DFT results

When a (11-20)-cut slab of CoNi2Pt2Si4 (≈8 Å thick, Co → Mo substitution at the outermost Co sites) is calculated with r2SCAN, the density of states N(E) averaged over approximately E_F ± 0.2 eV is 0.472 states/eV per atom.